First-principles data

We ran PBEsol ΔSCF on r²SCAN+rVV10 geometries on a Si atom (in H5N2Si; bonded to 2 H and N, and to N of the surface) of the adsorbed product of the step N-SiH2Cl* + N2H4 → N-SiH2(NHNH2)* + HCl (earlier: SiH2Cl2 binds at N-H and loses Cl as HCl) on β-Si3N4(0001) (6.0 NH2/nm², 6.0 NH/nm²) (adsorbed at an areal density of 0.67/nm²) (remark: not checked against measurements; the product may have lower forms) and found that its binding-energy shift ΔEB of the Si 2p3/2 level from that of Si bound to 2 H and 2 Cl in gaseous SiH2Cl2 is -3.61 eV.

We ran RPBE ΔSCF on r²SCAN+rVV10 geometries on a Si atom (in SiH3; bonded to 3 H, and to 3 Ti of the surface) of the adsorbed product of the step SiH4 → SiH3* + H* on pristine Ti(0001) (adsorbed at an areal density of 0.84/nm²) (remark: not checked against measurements; the product may have lower forms) and found that its XPS chemical shift of Si 2p3/2 vs. Si bonded to 4 H in SiH4(g) (adsorbate-free surface work function added) is -3.34 eV.

When a Si atom (in a molecule with no bond to the surface; bonded to 3 O and C) of intact adsorbed (3-aminopropyl)triethoxysilane on (101) surface of α-cristobalite SiO2 bearing 2.4 trimethylsiloxy and 2.4 OH groups per square nanometer (adsorbed at an areal density of 0.61/nm²) is calculated with PBEsol ΔSCF on r²SCAN+rVV10 geometries (remark: not checked against measurements; one of several forms of this termination), the core-level Si 2p3/2 binding-energy shift (relative to Si bonded to 3 O and C in gaseous APTES) is -0.38 eV.

When a Si atom (bonded to 2 Cl, and to 3 Mo of the surface) of intact adsorbed SiCl2 on pristine Mo(110) (adsorbed at an areal density of 0.89/nm²) is calculated with r²SCAN ΔSCF on r²SCAN+rVV10 geometries (remark: not checked against measurements; at best metastable, as a reacted form is lower), the XPS chemical shift of Si 2p3/2 vs. Si bonded to 2 Cl in SiCl2(g) (adsorbate-free surface work function added) is -4.55 eV, the initial-state Si 2p3/2 binding energy shift (vs. Si bound to 2 Cl in gaseous SiCl2, work function of the adsorbate-free surface added) is -0.59 eV and the final-state (FS) term of the Si 2p3/2 CLS (ref. Si bound to 2 Cl in SiCl2 gas, adsorbate-free surface WF added) is -3.96 eV.

When a Si atom (in SiH3; bonded to 3 H, and to 3 Cu of the surface) of the adsorbed product of the step SiH3(NiPr2) → SiH3* + NiPr2* on pristine Cu(111) (adsorbed at an areal density of 1.14/nm²) is calculated with PBEsol ΔSCF on r²SCAN+rVV10 geometries (remark: not checked against measurements; the product may have lower forms), the ΔBE(Si 2p3/2) vs. Si bonded to 3 H and N in SiH3(NiPr2)(g) (adsorbate-free surface work function added) is -1.75 eV.

When a Si atom (in SiH3; bonded to 3 H, and to 2 Ti of the surface) of the adsorbed product of the step SiH3(NiPr2) → SiH3* + NiPr2* on bare TiN(100) (coverage 0.86 per nm²) is calculated with RPBE ΔSCF on r²SCAN+rVV10 geometries (remark: not checked against measurements; the product may have lower forms), the ΔBE(Si 2p3/2) vs. Si bonded to 3 H and N in SiH3(NiPr2)(g) (adsorbate-free surface work function added) is -3.87 eV.

When a Si atom (in C2H6ClSi; bonded to 2 C and Cl, and to O of the surface) of reacted SiMe2Cl2 (split into C2H6ClSi (on Ir and O) and Cl (on Ir)) on (111) surface of iridium with 25% of its fcc hollows occupied by oxygen in a 2×2 superstructure (adsorbed at an areal density of 0.98/nm²) is calculated with RPBE ΔSCF on r²SCAN+rVV10 geometries (remark: not checked against measurements; other products may be lower), the core-level Si 2p3/2 binding-energy shift (relative to Si bonded to 2 C and 2 Cl in gaseous SiMe2Cl2, after adding the adsorbate-free surface's work function) is -1.77 eV.

When a Si atom (bonded to 3 H and N, and to O and Hf of the surface) of intact adsorbed trisilylamine on HfO2(001) (monoclinic, clean surface) (adsorbed at an areal density of 0.95/nm²) is calculated with PBEsol ΔSCF on r²SCAN+rVV10 geometries (remark: not checked against measurements; the surface is metastable, as it has a lower form; at best metastable, as a reacted form is lower; a bond of the surface opens), the Si 2p3/2 core-level shift (CLS) referenced to Si coordinated by 3 H and N in gas-phase SiH3(NSi2H6) is 0.00 eV.

When a Si atom (in Cl2HSi; bonded to H and 2 Cl, and to O of the surface) of reacted SiHCl3 (split into Cl2HSi (on O) and Cl (on Zn)) on hydroxylated w-ZnO(0001) with a bridging OH coverage of 5.6 nm⁻² (adsorbed at an areal density of 0.92/nm²) is calculated with HSE06 ΔSCF on r²SCAN+rVV10 geometries (remark: not checked against measurements; the slab has an unscreened polarization field; other products may be lower), the Si 2p3/2 CLS (ref. Si bonded to H and 3 Cl in SiHCl3 gas) is -3.76 eV.

When a Si atom (bonded to 3 Cl and Si) of intact adsorbed Si2Cl6 on Si(100)-(2×1), with one NH2 and one H on each dimer, and every NH2 on the same side of the row (coverage 0.85 per nm²) is calculated with PBEsol ΔSCF on r²SCAN+rVV10 geometries (remark: not checked against measurements), the ΔEB(Si 2p3/2) relative to Si coordinated by 3 Cl and one Si in Si2Cl6 gas is -2.84 eV.

When a Si atom (bonded to H, and to O and 2 Ru of the surface) of intact adsorbed SiH2 on O-precovered Ru(0001) (0.25 ML, hcp sites, 2×2) (adsorbed at an areal density of 0.99/nm²) is calculated with RPBE ΔSCF on r²SCAN+rVV10 geometries (remark: not checked against measurements; a bond of the surface opens), the XPS chemical shift of Si 2p3/2 vs. Si bonded to 2 H in SiH2(g) (adsorbate-free surface work function added) is -3.57 eV.